Computed values

According to HSE06 on r²SCAN geometries, an O atom (bonded to 2 Ga and 2 Zn at 1.83 to 2.38 Å) in InGaZnO<sub>4</sub> in the amorphous phase (quenched structure 6, no defects) (remark: such values missed their lab check; a learned potential made the glass) has a quadrupole coupling C_Q of ¹⁷O of -4.44 MHz.